Simulation summary

1. Mo5TaTi2 [I4/mmm]: GGA-PBEsol volume 16 Å³/atom